DFT results

Formula	Space group	Case	Functional	Remark	E_form [eV]
Li7AuN2	Cmmm	Vac_Li (q = 0) (12-fold site), supercell size: 40 atoms, reference: pure elements	r²SCAN	-	2.84
HfV2WO10	P4	Va_O (q = 0) (next to 1 V), supercell size: 28 atoms, reference: pure elements	PBEsol	-	3.76
PtPdF5	C2/c	Cu_i (q = 0), supercell size: 28 atoms, reference: pure elements	AM05	doubtful: it includes the strain energy of another functional's geometry	0.30
Ge3Si13	P1	Vac_Si (q = 0) (site 2 of 7), 32-atom simulation cell, Si-rich chemical potentials	PET-OMat-S (machine-learned potential)	-	3.16
InGa6As3Sb4	Imm2	Vac_Ga (q = 0) (site 4 of 6), supercell size: 28 atoms, reference: pure elements	MS-PBEl	doubtful: it includes the strain energy of another functional's geometry	3.15
CuFeCl3Br	P1	neutral Fe-on-Cu antisite, 24-atom cell, from the pure elements	MACE-MPA-0 (machine-learned potential)	-	0.16
Au5Ag4	I4/mmm	Vac_Ag (q = 0), 27-atom simulation cell, Au-rich chemical potentials	TM	doubtful: it includes the strain energy of another functional's geometry	1.09
GaBNP	Pmc21	neutral P vacancy, 32-atom cell, from the pure elements	r²SCAN	-	3.17
AgIn4SbSe8	R3m	neutral Se vacancy (next to 3 In and 1 Sb), 28-atom cell, from the pure elements	HSE06	doubtful: it includes the strain energy of another functional's geometry	1.17
Li2MnZrSe4	P2/m	neutral Mn-on-Li antisite (site 1 of 2), 32-atom cell, from the pure elements	r²SCAN	not the ground state	1.39
MgZn7S5Se3	Cm	neutral Zn vacancy (site 1 of 7), 32-atom cell, from the pure elements	r2SCAN+D3(BJ)	-	4.06
Pd2CuIn	P4/mmm	neutral B interstitial, 32-atom cell, from the pure elements	r2SCAN+SOC	-	0.64
InGa5Sb6	R3	Ga_i (q = 0), supercell size: 24 atoms, reference: pure elements	LDA	doubtful: it includes the strain energy of another functional's geometry	0.98
Cu2InAlO4	Pmma	In_i (q = 0), supercell size: 32 atoms, reference: pure elements	AM05	doubtful: it includes the strain energy of another functional's geometry	3.40
Sc5PtPd2	Fmmm	Pd_Pt (q = 0), supercell size: 32 atoms, reference: pure elements	r²SCAN	-	1.15
Ti5Ge3	Fmmm	H_i (q = 0), 32-atom simulation cell, Ti-rich chemical potentials	PBEsol	-	-1.14
Ba4IrCuZn2	P-6m2	Vac_Ba (q = 0) (next to 3 Ir and 3 Zn), supercell size: 32 atoms, reference: pure elements	r²SCAN	doubtful	2.20
Ta3W2Mo	Pm	Vac_Ta (q = 0) (next to 5 Ta and 3 W), supercell size: 36 atoms, reference: pure elements	r2SCAN+D3(BJ)	-	3.97
MgVRuCo	F-43m	neutral Ru vacancy, 32-atom cell, from the pure elements	LDA	doubtful: it includes the strain energy of another functional's geometry	1.71
CsInBr2	C2/c	Vac_In (q = 0), supercell size: 32 atoms, reference: pure elements	r²SCAN	-	0.91
Ti2V3Fe	R-3m	Va_Ti (q = 0), supercell size: 24 atoms, reference: pure elements	optB88-vdW	doubtful: it includes the strain energy of another functional's geometry	4.38
Cd4Se3Te	P-4m2	Vac_Te (q = 0), supercell size: 32 atoms, reference: pure elements	r²SCAN	-	2.86
TaNb7N5	Amm2	H_i (q = 0), supercell size: 26 atoms, reference: pure elements	r2SCAN+SOC	doubtful: it includes the strain energy of another functional's geometry	-0.24
BaMg2S3	Immm	neutral Ba vacancy, 30-atom cell, from the pure elements	r²SCAN	-	7.66
Pb2CdTe3	Immm	Te_Pb (q = 0), supercell size: 30 atoms, reference: pure elements	SevenNet-l3i5 (machine-learned potential)	-	1.20
Ga4Al2N3P3	P2	neutral N vacancy (next to 2 Al and 2 Ga), 24-atom cell, from the pure elements	SevenNet-l3i5+D3(BJ) (machine-learned potential)	-	2.52
Sc3SiS2	Immm	neutral S interstitial, 30-atom cell, from the pure elements	SevenNet-l3i5 (machine-learned potential)	-	0.41
Ca2Ni4CuGe3	P-4m2	neutral Ni vacancy (site 1 of 3), 30-atom cell, from the pure elements	MACE-MPA-0 (machine-learned potential)	-	1.03
Ba3Sc2O7	I4/mmm	neutral O vacancy (site 3 of 3), 24-atom cell, from the pure elements	SCAN+rVV10	doubtful: it includes the strain energy of another functional's geometry	0.16
Rh14CuAl	P4/mmm	neutral Rh vacancy (site 1 of 5), 32-atom cell, from the pure elements	PBEsol	-	1.94
CaPd6Cu6	C2/m	neutral Pd-on-Cu antisite (site 2 of 2), 26-atom cell, from the pure elements	MACE-MPA-0 (machine-learned potential)	-	0.24
Ca5MnSe6	C2/m	Se_i (q = 0), supercell size: 36 atoms, reference: pure elements	HSE06	doubtful: it includes the strain energy of another functional's geometry	1.83